- YNiSi$_2$ (Cmcm, orthorhombic): DFT-r2SCAN density 5.25 g/cm³, energy above competing phases -30 meV/atom, cohesive energy 5.40 eV/atom, states at Fermi level 0.34 per eV per atom
- MgCd$_2$As$_2$ (I4$_1$/acd, tetragonal): r2SCAN+rVV10 density 5.37 g/cm³, energy above competing phases 13 meV/atom, cohesive energy 2.47 eV/atom
- LiLa$_2$O$_3$ (Immm, orthorhombic): DFT-r2SCAN shear modulus 70 GPa, Young's modulus 178 GPa
- W2RhPt3 (Cm): DFT-r2SCAN shear modulus 155 GPa, Young's modulus 399 GPa